First-principles data

formula	symmetry	case	functional	remark	result
BeFe2Si	P4/mmm	-	PBEsol	doubtful: differences from other cells or methods may come from unequal k-meshes, smearings or other settings; without LO-TO splitting	ω_max(Γ) 519 cm^-1
GePb2Te4	P21/m	-	PET-OMat-S (machine-learned potential)	-	formation enthalpy -0.2 eV per atom
IrCo6Ni5	Cmmm	+4.5% uniaxial strain along [001], other dimensions held	r²SCAN	-	mean nearest-neighbor separation 2.457 angstrom; minimum first-shell distance around Ir 2.509 angstrom; distance from Ir to its farthest first-shell neighbor 2.624 angstrom
Cl6CuLi3	R3	-	PBEsol	-	conduction-band effective mass 1.54 m0
AlInNSb	P21/m	-	PBEsol	-	average nearest-neighbor distance at the 5-coordinate N site 2.080 angstrom
Ag4Ba2PSn3	P-4m2	+1.5% shear strain between [110] and [001]	GAM	-	near-Fermi-level density of states (DOS, window half-width ≈ 0.2 eV) 0.466 states/eV per atom
Cu2InAlSe4	Aem2	-	r²SCAN	-	density ρ 5.246 g/cm3; mean nearest-neighbor separation 2.422 angstrom; lattice constant a 8.073 angstrom; unit-cell parameter b 8.094 angstrom; unit cell dimension c 11.33 angstrom
B2Cr2Pd	Immm	-	PBEsol	not the ground state; doubtful; without LO-TO splitting	ω_max(Γ) 928 cm^-1
C12Br8N4S2	C2/m	-	r2SCAN+rVV10	-	near-Fermi-level density of states (DOS, window half-width ≈ 0.4 eV) 0.243 states/eV per atom
Cu3Ni7	C2/m	-	MACE-MPA-0 (machine-learned potential)	without LO-TO splitting	ω_max(Γ) 259 cm^-1
Hf4Ru3Co	Pmmm	-0.5% biaxial strain in the (001) plane	PBEsol	-	distance from Co to its farthest first-shell neighbor 2.744 angstrom; out-of-plane strain normal to (001) 0.469 %
HfNbPt2S8	C2/m	-	PET-OMAD-S (machine-learned potential)	doubtful: it includes the strain energy of another functional's geometry	formation enthalpy -0.9 eV per atom
Y2IrCu3	R-3m	-	r²SCAN	-	formation enthalpy -0.4 eV per atom
Pt8TaZr	Cmmm	on the lattice of ZrTaAu8	PBEsol	-	near-Fermi-level density of states (DOS, window half-width ≈ 0.2 eV) 1.458 states/eV per atom
AlNi5	Cmmm	-	PBEsol+DMFT	-	largest lasting magnetic moment of any d shell in the paramagnetic regime 0.186 μB; maximum instantaneous local moment of a d shell 1.018 μB; quasiparticle mass enhancement 1.809
ordered Ta0.4Nb0.6	I4/mmm	-	PET-OMat-S (machine-learned potential)	-	formation enthalpy 0.0 eV per atom
CrF6Tl	R-3	on the lattice of MoTlF6	PET-OMat-S (machine-learned potential)	-	shear modulus (VRH average) 3.74 GPa; Hill-averaged Young's modulus 9.02 GPa; elastic stiffness c11 9.40 GPa; elastic stiffness c12 1.39 GPa; elastic stiffness c13 4.03 GPa; elastic stiffness c33 8.36 GPa
rutile O2V	-	+1.2% shear strain between [110] and [001]	PBEsol	-	near-Fermi-level density of states (DOS, window half-width ≈ 0.2 eV) 0.504 states/eV per atom; electron spin polarization in an energy window around EF 82.87 %; largest single-site spin moment (m_max) 1.015 μB; E_strain 0.586 meV/atom; shear stress 1.611 GPa
tetragonal BCr	I41/amd	at 10 GPa	PBEsol	-	near-Fermi-level density of states (DOS, window half-width ≈ 0.2 eV) 0.503 states/eV per atom
Pd5Al2	C2/c	-	MGGAC	-	near-Fermi-level density of states (DOS, window half-width ≈ 0.4 eV) 0.364 states/eV per atom
CuAgIrBr6	R3	-	PBEsol+DMFT	-	largest lasting magnetic moment of any d shell in the paramagnetic regime 0.001 μB; maximum instantaneous local moment of a d shell 0.090 μB; quasiparticle mass enhancement 1.000
InBPSb	Pmmm	-	RPA@r2SCAN	doubtful: it includes the strain energy of another functional's geometry	formation enthalpy 0.9 eV per atom
C8H10N2O6	P1	at 4.5 GPa	DD-RSH-CAM	-	computed lowest direct band-gap energy E_dir 6.140 eV
Co2Sc2Zn	Immm	-	LDA	-	near-Fermi-level density of states (DOS, window half-width ≈ 0.2 eV) 0.741 states/eV per atom
CdCoRuV	P4mm	-	AM05	-	computed band-gap energy 0.0 eV
Y2S2Se	R-3m	-	r2SCAN+D3(BJ)	-	V/N 26 Å^3/atom
PbAu2SiSe4	I222	-	LAK	-	hole effective mass (harmonic mean over directions) 0.881 m0
Ba2MgSeO6	Fm-3m	-	HSE06	-	computed lowest direct band-gap energy E_dir 2.598 eV; 50th-percentile optical transition energy 11.31 eV
Ti2IrPtNi2Tl2	P-4m2	-	SOGGA	-	computed band-gap energy 0.0 eV
CmCl3	P63/m	+3.6% shear strain between [11-20] and [1-100]	PBEsol+U	-	largest single-site spin moment (m_max) 6.767 μB; E_strain 1.728 meV/atom; shear stress 0.632 GPa
Mg2In6N	Fm-3m	-	HSE06	-	V/N 24 Å^3/atom
C6H12N2O4	P-1	-	r2SCAN+rVV10	doubtful: it includes the strain energy of another functional's geometry	formation enthalpy -0.5 eV per atom